Computed values

Crystal, Symmetry, Method, Result, experimental value
rhombohedral Cu3NaTe2, "R-3m, no. 166", HSE06 hybrid DFT, ion-clamped dielectric constant 8.74; index of refraction 2.96; birefringence magnitude 0.456; reflectivity below the band gap 0.245; α_el 21.3 Å³ per formula unit, -
rhombohedral NdOF, R-3m, r2SCAN meta-GGA, ion-clamped dielectric constant 3.37; ε_ionic 9.05; index of refraction 1.84; birefringence magnitude 0.074; reflectivity below the band gap 0.087; α_el 4.73 Å³ per formula unit, NdOF (phase not stated): refractive index = 1.82 (at 589 nm)
Na2MnCl4, Pbam, HSE06 hybrid DFT, ion-clamped dielectric constant 2.72; index of refraction 1.65; birefringence magnitude 0.041; reflectivity below the band gap 0.060; α_el 13.8 Å³ per formula unit, -
Pb2SnO4, P42/mbc, r2SCAN meta-GGA, ion-clamped dielectric constant 4.84; ε_ionic 8.00; index of refraction 2.20; birefringence magnitude 0.017; reflectivity below the band gap 0.141; α_el 16.5 Å³ per formula unit, "refractive index = 2.29 (lead-tin yellow type I, at 589 nm)"